Simulation summary

Q: What does DD-PBE0 on HSE06 geometries give for a $\mathrm{Ni_{B}}$ center in BN (boron nitride) [F$\bar{4}$3m, cubic] (charge -1, spin 1, about Cs symmetry, nucleus: B with 4 N at 1.50 to 1.58 Å, 2.64 Å from the atom with the most spin, mean of 2 alike)?
A: The isotropic ¹¹B hyperfine coupling constant is -2.18 MHz, the ¹¹B anisotropic hyperfine constant b (A∥ = a + 2b) is 1.18 MHz, the e²qQ/h for ¹¹B is -0.66 MHz and the ∫(ρ↑ − ρ↓) dV over the atom's Voronoi cell is -0.002 electrons.